CaMgAg4 (C2/m, monoclinic) by r2SCAN → CIE L* 89, a* 0.00, b* value 7, C* 7
Li2Pd2Cd2InSn (P-4m2) by r2SCAN → CIE L* 74, a* 6, b* value -9, C* 11
PtAgBi6 (R-3) by r²SCAN+rVV10 → CIE L* 87, a* 1, b* value 2, C* 2
AgGa3Al4 (Imm2, orthorhombic) by r2SCAN → CIE L* 95, a* 0.00, b* value 0.00, C* 0.00
Ta2RuAu (I4/mmm, tetragonal) by r2SCAN → CIE L* 83, a* -2, b* value 5, C* 5
Zr4C3N (Pm-3m, cubic) by r2SCAN → CIE L* 65, a* 1, b* value -2, C* 2
CaGaAl (P-6m2, hexagonal) by r2SCAN → CIE L* 83, a* -2, b* value 20, C* 20
Pd3Au2In2 (C2/m) by r2SCAN → CIE L* 78, a* 5, b* value 6, C* 7